Computed values

gas-phase dissociative ionization e⁻ + PtCl2(PMe3) → PtCl(PMe3)⁺ + Cl + 2 e⁻ by B2GP-PLYP-D3(BJ)//ωB97X-D3(BJ) (remark: not checked against measurements) => thermodynamic threshold (T = 0 K) 10.96 eV
gas-phase dissociative ionization e⁻ + TaEtCl4 → TaCl4⁺ + C2H5 + 2 e⁻ by CCSD(T)//ωB97X-D3(BJ) (remark: not checked against measurements) => thermodynamic threshold (T = 0 K) 9.39 eV
gas-phase dissociative ionization e⁻ + AcOtBu → (CH3)3COCO + CH3⁺ + 2 e⁻, parent molecule: tert-butyl acetate by CCSD(T)//ωB97X-D3(BJ) => thermodynamic threshold (T = 0 K) 13.73 eV
gas-phase dissociative electron attachment e⁻ + AlMe(NMe2)2 → AlMe(NMe2) + NMe2⁻ by CCSD(T)//ωB97X-D3(BJ) (remark: not checked against measurements) => thermodynamic threshold (T = 0 K) 3.47 eV
gas-phase dissociative electron attachment e⁻ + MoCpCl(CO) → MoCpCl⁻ + CO by CCSD(T)//ωB97X-D3(BJ) (remark: not checked against measurements; some of this molecule's thresholds have a large triples correction) => thermodynamic threshold (T = 0 K) 0.32 eV
gas-phase dissociative electron attachment e⁻ + Te(NH2)(NEt2) → Te(NH2) + NEt2⁻ by CCSD(T)//ωB97X-D3(BJ) (remark: not checked against measurements) => thermodynamic threshold (T = 0 K) 1.17 eV
gas-phase ion-pair formation e⁻ + Sc(NEtMe)2(OH) → Sc(NEtMe)(OH)⁻ (rearranged) + NEtMe⁺ (rearranged) + e⁻ by B2GP-PLYP-D3(BJ)//ωB97X-D3(BJ) (remark: not checked against measurements) => thermodynamic threshold (T = 0 K) 8.33 eV
gas-phase dissociative electron attachment e⁻ + Al(OH)(Me-amd)2 → Al(Me-amd)2⁻ (rearranged) + OH, Me-amd: N,N'-dimethylacetamidinato by B2GP-PLYP-D3(BJ)//ωB97X-D3(BJ) (remark: not checked against measurements) => thermodynamic threshold (T = 0 K) 5.42 eV
gas-phase dissociative electron attachment e⁻ + Hf(NMe2)3(O2CH) → Hf(NMe2)2(O2CH)⁻ + NMe2 by PBE0-D3(BJ)//ωB97X-D3(BJ) (remark: not checked against measurements) => thermodynamic threshold (T = 0 K) 3.74 eV
the gas-phase dissociative ionization e⁻ + PCl2(OSiMe3) → PCl2⁺ + OSiMe3 + 2 e⁻ by CCSD(T)//ωB97X-D3(BJ) (remark: not checked against measurements) => thermodynamic threshold (T = 0 K) 13.08 eV
the gas-phase dissociative ionization e⁻ + Ru(CO)3(OH2) → Ru(CO)2(OH2)⁺ + CO + 2 e⁻ by CCSD(T)//ωB97X-D3(BJ) (remark: not checked against measurements; a large triples correction) => thermodynamic threshold (T = 0 K) 8.48 eV
gas-phase dissociative electron attachment e⁻ + SbCl3(NMe3) → SbCl2(NMe3)⁻ + Cl by PBE0-D3(BJ)//ωB97X-D3(BJ) (remark: not checked against measurements) => thermodynamic threshold (T = 0 K) 1.92 eV
WCl5⁺ + THF + 2 e⁻ channel of gas-phase electron-impact ionization of WCl5(thf), thf: tetrahydrofuran by r2SCAN-D4//ωB97X-D3(BJ) (remark: not checked against measurements) => thermodynamic threshold (T = 0 K) 9.38 eV
gas-phase dissociative electron attachment e⁻ + Ge(hmds)(OH) → Ge(OH)⁻ + hmds, hmds: bis(trimethylsilyl)amido by B2GP-PLYP-D3(BJ)//ωB97X-D3(BJ) (remark: not checked against measurements) => thermodynamic threshold (T = 0 K) 3.53 eV
the gas-phase dissociative ionization e⁻ + NiCl2(SMe2) → NiCl(SMe2)⁺ + Cl + 2 e⁻ by CCSD(T)//ωB97X-D3(BJ) (remark: not checked against measurements) => thermodynamic threshold (T = 0 K) 11.04 eV
gas-phase dissociative ionization e⁻ + MgCp(vinyl) → MgCp + C2H3⁺ + 2 e⁻ by PBE0-D3(BJ)//ωB97X-D3(BJ) (remark: not checked against measurements) => thermodynamic threshold (T = 0 K) 11.62 eV
gas-phase ion-pair formation e⁻ + Cr(C2Me2)(CO)4 → Cr(CO)4⁻ + MeC≡CMe⁺ + e⁻, C2Me2: 2-butyne by B2GP-PLYP-D3(BJ)//ωB97X-D3(BJ) (remark: not checked against measurements; spin-contaminated) => thermodynamic threshold (T = 0 K) 9.83 eV
gas-phase dissociative electron attachment e⁻ + PdCp2 → PdCp⁻ (rearranged) + Cp by r2SCAN-D4//ωB97X-D3(BJ) (remark: not checked against measurements; a ground state's spin is unsure) => thermodynamic threshold (T = 0 K) 1.35 eV
the gas-phase dissociative electron attachment e⁻ + Nb(O)HEt2 → Nb(O)Et2 + H⁻ by PBE0-D3(BJ)//ωB97X-D3(BJ) (remark: not checked against measurements) => thermodynamic threshold (T = 0 K) 2.33 eV
gas-phase dissociative electron attachment e⁻ + SbCl2(OiPr) → SbCl(OiPr) + Cl⁻ by CCSD(T)//ωB97X-D3(BJ) (remark: not checked against measurements) => thermodynamic threshold (T = 0 K) 0.05 eV
the gas-phase dissociative electron attachment e⁻ + Ti(NHtBu)(OMe)3 → Ti(NHtBu)(OMe)2 + OCH3⁻ by ωB97M-V//ωB97X-D3(BJ) (remark: not checked against measurements) => thermodynamic threshold (T = 0 K) 2.45 eV
gas-phase ion-pair formation e⁻ + TiH(vinyl)3 → Ti(vinyl)3⁺ + H⁻ + e⁻ by PBE0-D3(BJ)//ωB97X-D3(BJ) (remark: not checked against measurements) => thermodynamic threshold (T = 0 K) 7.97 eV
gas-phase dissociative ionization e⁻ + SbCl2(NEt2) → SbCl(NEt2)⁺ + Cl + 2 e⁻ by ωB97M-V//ωB97X-D3(BJ) (remark: not checked against measurements) => thermodynamic threshold (T = 0 K) 10.18 eV
gas-phase dissociative electron attachment e⁻ + V(NtBu)H3 → V(NtBu)H2⁻ + H by ωB97M-V//ωB97X-D3(BJ) (remark: not checked against measurements; unsure, as CCSD(T) disagrees) => thermodynamic threshold (T = 0 K) 0.54 eV
gas-phase ion-pair formation e⁻ + AlMe2(CH2tBu) → AlMe2⁻ + CH2tBu⁺ (rearranged) + e⁻ by CCSD(T)//ωB97X-D3(BJ) (remark: not checked against measurements) => thermodynamic threshold (T = 0 K) 9.04 eV
the gas-phase dissociative electron attachment e⁻ + SnCl2(PMe3) → SnCl2⁻ + PMe3 by CCSD(T)//ωB97X-D3(BJ) (remark: not checked against measurements) => thermodynamic threshold (T = 0 K) -0.50 eV
the gas-phase dissociative ionization e⁻ + Ru(vtms)(CO)3 → Ru(vtms)(CO)2 + CO⁺ + 2 e⁻, vtms: vinyltrimethylsilane by r2SCAN-D4//ωB97X-D3(BJ) (remark: not checked against measurements) => thermodynamic threshold (T = 0 K) 15.41 eV
gas-phase EI fragmentation pathway ZrCl4(C2H4) + e⁻ → ZrCl3(C2H4) + Cl⁺ + 2e⁻ by CCSD(T)//ωB97X-D3(BJ) (remark: not checked against measurements) => thermodynamic threshold (T = 0 K) 16.98 eV
gas-phase ion-pair formation e⁻ + NbCl5(NMe3) → NbCl5⁻ + NMe3⁺ + e⁻ by B2GP-PLYP-D3(BJ)//ωB97X-D3(BJ) (remark: not checked against measurements) => thermodynamic threshold (T = 0 K) 5.69 eV
gas-phase dissociative ionization e⁻ + Cu(Me-amd)2 → Cu(Me-amd) + Me-amd⁺ (rearranged) + 2 e⁻, Me-amd: N,N'-dimethylacetamidinato by r2SCAN-D4//ωB97X-D3(BJ) (remark: not checked against measurements) => thermodynamic threshold (T = 0 K) 11.33 eV
gas-phase dissociative electron attachment e⁻ + ScCl2(NHtBu) → ScCl(NHtBu) + Cl⁻ by B2GP-PLYP-D3(BJ)//ωB97X-D3(BJ) (remark: not checked against measurements) => thermodynamic threshold (T = 0 K) 1.92 eV
gas-phase dissociative ionization e⁻ + NbCl5(SMe2) → NbCl4(SMe2)⁺ + Cl + 2 e⁻ by PBE0-D3(BJ)//ωB97X-D3(BJ) (remark: not checked against measurements) => thermodynamic threshold (T = 0 K) 10.06 eV